[r2SCAN+rVV10] isolated Co atom on substrate-free 1H-WS₂ single layer with two side-by-side through-thickness S divacancies (remark: this method missed its lab check): binding energy at the most stable site, relative to the free atom (positive = bound) = 3.89 eV, energy at the top of the pass-through barrier, relative to the atom far from the sheet = -1.95 eV, E_f at the lowest-energy site (μ_Co = bulk Co) = 1.00 eV, ΔETS for passing through the sheet (ref. bulk Co) = 2.94 eV, lowest-energy-site energy with respect to an adatom on the pristine monolayer = -1.75 eV, energy relative to an adatom on the pristine sheet at the transition state for passing through = 0.19 eV
[DFT-r2SCAN] indium gallium oxide (amorphous, 1 In per 1 Ga), O atom (bonded to 3 In and 1 Ga; 2.85 Å from the defect) at interstitial H (charge -1; as H on metal; nearest metals Ga at 1.7 Å, In at 2.0 Å, Ga at 3.3 Å, In at 3.3 Å and In at 3.4 Å) (remark: not checked against measurements; a learned potential made the glass; usually not the lowest form at this charge; without the cell's charged background, about 0.2 eV higher per unit of positive charge; with the core hole its sign may differ): initial-state ΔBE(O 1s) vs. the O mean in the defect-free film = 0.25 eV, initial-state O 1s core-level binding energy shift relative to the same atom in the defect-free structure = -0.16 eV